DFT results

When B$_{4}$SbAs$_{3}$ (space group P-43m) is calculated with r²SCAN+D4, the atomic volume is 15 Å3/atom.

When TaMo3 (space group Immm) (+2% uniaxial strain along [001]) is calculated with DFT-PBEsol, the atomic volume is 16 Å3/atom.

We ran DFT (r2SCAN) on Pd$_{3}$Sc$_{2}$Y (space group P4/mmm) (+0.8% isotropic strain within the (001) plane) and found that its near-Fermi-level density of states (DOS, window half-width ≈ 0.2 eV) is 0.606 states/eV per atom and its mean in-plane stress (negative in compression) is 1.518 GPa.

When Hg$_{6}$MgSe$_{5}$Te$_{2}$ (space group R3m) is calculated with PET-OMat-S (machine-learned potential), the lowest zone-center optical phonon frequency (negative if imaginary) is 14.25 1/cm.

We ran DFT-PBEsol on TiNb11 (space group Immm) and found that its atomic volume is 17 Å3/atom.

When HfLi$_{2}$K$_{2}$S$_{4}$ (space group C2/m) is calculated with HISS (remark: without LO-TO splitting), the highest optical phonon frequency at Γ is 483 1/cm.

We ran optPBE-vdW on ordered Ga$_{0.5}$Al$_{0.5}$P$_{0.625}$As$_{0.375}$ (space group P3m1) and found that its E$_{f}$ is -0.5 eV/atom.

When Mg$_2$Pb$_2$S$_2$TeSe (space group Pm, No. 6) is calculated with hybrid DFT (HSE06) (remark: doubtful: two programs disagree under PBEsol), the optical extinction coefficient at a wavelength of 589 nm is 0.001.